Crystal & System & Method & Remark & ¹⁷O NMR quadrupolar coupling parameter C_Q [MHz] \\
\hline
InGaZnO$_4$ in the amorphous state & O atom (bonded to 1 In, 1 Ga and 2 Zn; 3.94 Å from the defect) at an O vacancy (charge 0; the missing O was bonded to 1 In, 1 Ga and 1 Zn; nearest metals In at 1.6 Å, Ga at 1.6 Å, Zn at 2.7 Å, Zn at 3.1 Å and Ga at 3.4 Å) & LAK on r2SCAN geometries & such values missed their lab check; a learned potential made the glass; the sign means little, as η is near 1 & -3.18 \\